Computed values

* In in the Σ5 (001) twist grain boundary of FCC Cu, 1 solute atom per 0.64 nm²: r2SCAN meta-GGA (remark: only its sign was checked against measurements) ΔW_sep per solute atom (Rice-Wang), solute at the most stable site of either fracture surface, negative for embrittlement -0.57 eV, Δ(2γ_int), solute at its most stable site on either fracture surface -0.14 J/m²
* amorphous Ga2O3, Ga atom (bonded to 6 O; to 5 O without the defect; 3.86 Å from the defect) at an O vacancy holding two H (charge 0; as two H on metals; the missing O was bonded to 3 Ga; nearest metals Ga at 1.7 Å, Ga at 1.9 Å, Ga at 2.1 Å, Ga at 2.9 Å and Ga at 3.2 Å): LAK on r2SCAN geometries (remark: such values missed their lab check; a learned potential made the glass) C_Q(⁷¹Ga) 29.5 MHz